{"compound": "Hf5CN4", "space_group": "I4/m", "method": "MACE-MPA-0 (machine-learned potential)", "single-crystal elastic constant C44 [GPa]": 147.9, "ν_VRH": 0.265, "polycrystalline longitudinal sound velocity [km s⁻¹]": 6.130, "S-wave velocity of the polycrystalline material [km s⁻¹]": 3.468, "Debye temperature Θ_D from the average sound velocity [K]": 505.0}
{"compound": "CdHgTe2", "space_group": "P3m1", "system": "(11-20)-oriented surface, d_slab = 6.9 Å", "method": "PBEsol", "mean nearest-neighbour (NN) spacing [angstrom]": 2.760, "film thickness (nucleus to nucleus) [angstrom]": 4.967, "min. internuclear distance [angstrom]": 2.735}
{"compound": "Pd2GeSi", "space_group": "Pmn21", "system": "(100)-oriented surface, d_slab = 7.0 Å", "method": "LDA", "DOS within ~0.2 eV of E_F [states/eV per atom]": 0.354}
{"compound": "cadmium sulphide", "system": "slab model of the (11-20) surface, with a thickness of about 8 Å", "method": "PBE", "electron affinity χ [eV]": 4.28}
{"compound": "ZrTiN2", "space_group": "Pmmn", "system": "(100)-oriented surface, d_slab = 9.3 Å", "method": "PBE", "DOS within ~0.2 eV of E_F [states/eV per atom]": 0.444}
{"compound": "Ge4Si3C3", "space_group": "Cm", "system": "Sb-for-Ge substitution (site 3 of 4), 1/12 substitution", "method": "GFN1-xTB (tight binding)", "DOS within ~0.4 eV of E_F [states/eV per atom]": 0.171}
{"compound": "potassium tetrachloroplatinate(II)", "space_group": "P4/mmm", "system": "Se-for-Cl substitution, 1/16 substitution", "method": "PBE", "unit cell dimension a [angstrom]": 7.159, "c-axis length [angstrom]": 4.212, "⟨d_NN⟩ at the dopant site [angstrom]": 2.356, "atomic volume change ΔΩ/Ω_0 [%]": 1.437}
{"compound": "Al5PAs2Sb2", "space_group": "Cm", "system": "Ge-for-Sb substitution (site 1 of 2), 1/6 substitution", "method": "PBE", "unit cell dimension a [angstrom]": 13.76, "unit-cell edge length b [angstrom]": 4.080, "c-axis length [angstrom]": 10.20, "average distance from the dopant site to its 4 nearest neighbors [angstrom]": 2.490, "atomic volume change ΔΩ/Ω_0 [%]": -1.491}
{"compound": "In3Ga5As8", "space_group": "Cm", "method": "r²SCAN", "unit cell dimension a [angstrom]": 13.66, "unit-cell edge length b [angstrom]": 4.121, "c-axis length [angstrom]": 14.32, "density ρ [g/cm³]": 5.402, "mean nearest-neighbour (NN) spacing [angstrom]": 2.486, "conventional unit-cell parameter β [deg]": 99.90}
{"compound": "Sn3S2Se4", "space_group": "C2/m", "method": "r2SCAN+D3(BJ)", "average volume per atom [Å³ per atom]": 25.2}
{"compound": "palladium", "system": "(111)-oriented surface, d_slab = 4.5 Å", "lab value": "Pd (fcc, Fm-3m): mean surface energy 2.1 J/m²", "method": "EAM (force field)", "surface energy σ [J/m2]": 1.52}
{"compound": "SnGe2", "space_group": "P3m1", "system": "neutral Sn monovacancy (site 1 of 2), 24-site supercell", "method": "r²SCAN", "DOS within ~0.4 eV of E_F [states/eV per atom]": 0.234}
{"compound": "MgZnSe2", "space_group": "R3m", "system": "(11-20)-oriented surface, d_slab = 8.2 Å", "method": "PBEsol", "surface energy σ [J/m2]": 0.43}
{"compound": "In2AlAs2Sb", "space_group": "P3m1", "system": "(11-20)-oriented surface, d_slab = 8.6 Å", "method": "PBEsol", "electron affinity χ [eV]": 3.98}
{"compound": "AuIn2", "system": "slab model of the (111) surface, approximately 11 Å thick, with Si on the outermost In sites", "method": "LDA", "DOS within ~0.2 eV of E_F [states/eV per atom]": 0.344}
{"compound": "PtPdGeSi", "space_group": "Pmn21", "method": "WC", "average volume per atom [Å³ per atom]": 15.6}
{"compound": "Cd2SeTe", "space_group": "R3m", "system": "P-for-Te substitution, 25% P-doped", "method": "r²SCAN", "unit cell dimension a [angstrom]": 4.392, "c-axis length [angstrom]": 21.98, "average distance from the dopant site to its 4 nearest neighbors [angstrom]": 2.522, "atomic volume change ΔΩ/Ω_0 [%]": -4.424}
{"compound": "wurtzite zinc selenide", "system": "(10-10)-oriented surface, d_slab = 10.3 Å", "lab value": "ZnSe (F-43m): electron affinity 4.09 eV (approximate value)", "method": "LDA", "electron affinity χ [eV]": 3.96}
{"compound": "In3PSb2", "space_group": "P3m1", "method": "PBEsol", "E_f [eV/atom]": -0.07}
{"compound": "iridium", "system": "(001)-oriented surface, d_slab = 17.3 Å", "method": "PBEsol", "DOS within ~0.2 eV of E_F [states/eV per atom]": 0.952}
{"compound": "HfC", "system": "(001) film, about 12 Å thick", "method": "r²SCAN", "theoretical energy band gap [eV]": 0.00}
{"compound": "Ti2MoWGe4Si4", "space_group": "C2", "method": "PBEsol", "DOS within ~0.4 eV of E_F [states/eV per atom]": 0.407, "enthalpy of mixing ΔH_mix from the C2 end members TiMoGe2Si2 and TiWGe2Si2 [meV atom⁻¹]": -0.329}
{"compound": "rhombohedral lanthanum ferrite", "space_group": "R-3c", "lab value": "LaFeO3 (orthorhombic perovskite, Pnma): saturation moment per atom 0.0088 μB (single crystal, in a saturating field, weak ferromagnetic moment of canted antiferromagnet)", "method": "PBE", "net magnetic moment μ [μB per atom]": 0.65}
{"compound": "Pd3Li", "space_group": "Pm-3m", "method": "PBE", "E_f [eV/atom]": -0.27}
{"compound": "B20 osmium monosilicide", "system": "(001)-oriented surface, d_slab = 4.8 Å", "method": "PET-MAD-S 1.6 (machine-learned potential)", "surface energy σ [J/m2]": 2.82}
{"compound": "KLaSiS4", "space_group": "P21/m", "method": "r²SCAN", "unit cell dimension a [angstrom]": 6.612, "unit-cell edge length b [angstrom]": 6.617, "c-axis length [angstrom]": 8.710, "conventional unit-cell parameter β [deg]": 107.1}
{"compound": "InBAl2Sb4", "space_group": "Pmm2", "system": "neutral Sb-on-Al antisite, 32-atom cell", "method": "revPBE+D3(BJ)", "DOS within ~0.4 eV of E_F [states/eV per atom]": 0.141}
{"compound": "MoSSe", "space_group": "P-3m1", "system": "free-standing 2D crystal, 2L", "method": "MS2", "VBM depth below vacuum [eV]": 4.78}
{"compound": "Au4Ag", "space_group": "C2/m", "method": "PBE+D3", "DOS within ~0.2 eV of E_F [states/eV per atom]": 0.273}
{"compound": "rock salt nickel(II) oxide", "system": "(001)-oriented surface, d_slab = 12.3 Å", "method": "PBE", "remark": "doubtful: it includes the strain energy of another functional's geometry", "surface energy σ [J/m2]": 0.15}
{"compound": "HfWO5", "space_group": "Pmc21", "method": "PET-OMat-S (machine-learned potential)", "G_H [GPa]": 32.71, "Hill Young's modulus E_H [GPa]": 78.57, "ν_VRH": 0.201}
{"compound": "2H-lead(II) iodide", "system": "neutral Pb monovacancy, -3% biaxial (0001) strain, 27-atom supercell, Pb-rich conditions", "method": "rev-vdW-DF2", "remark": "doubtful", "E_f [eV]": 3.10}